Ti [P63/mmc], free-standing 0.87 nm diameter [2-1-10] nanowire, 10 atoms per repeat by DFT (r2SCAN) (remark: not checked against measurements; magnetic here, unlike the bulk, perhaps spuriously) → formation energy per atom relative to the parent bulk crystal at 0 K 1.051 eV atom⁻¹, excess energy per unit nominal surface area at 0 K 2.11 J/m²